First-principles data

Within DFT-r2SCAN, hexagonal Mn₅Si₃(112̄2) (P6₃/mcm) is found to have a surface energy of 1.74 J/m².
Within DFT-r2SCAN, the (10-12) surface of Sc2B2Se (P-6m2) is found to have a surface energy of 1.26 J/m².
Cu₂CdSiO₄(001) (I4̄2m) was studied in DFT-r2SCAN, where its surface energy equals 0.52 J/m².
Within DFT-r2SCAN, LiPd₂Sn(221) (Fm3̄m) is found to have a surface energy of 1.02 J/m².
Within r2SCAN+rVV10, the (10-1) surface of NbO2 (P21/c) is found to have a surface energy of 1.50 J/m².
NaPbPt₆O₈(100) (Pm3̄) was studied in DFT-PBEsol, where its surface energy equals 1.08 J/m².
Sc₃Ir(010) (Cmcm) was studied in r2SCAN+rVV10, where its surface energy equals 1.24 J/m².
The (011) surface of (NO2)W2F13 (P-1) was studied in r2SCAN+rVV10, where its surface energy equals 0.07 J/m².
Within r2SCAN+rVV10, beta-BiI(100) is found to have a surface energy of 0.17 J/m².
Li₂Pd₂H₃(021) (Cmmm) was studied in DFT-r2SCAN, where its surface energy equals 0.80 J/m².
The (211) surface of Co4Be3Si (Im-3m) (no spin) was studied in DFT-r2SCAN, where its surface energy equals 3.34 J/m².
CF₄(310) (I4̄3m) was studied in r2SCAN+rVV10, where its surface energy equals 0.06 J/m².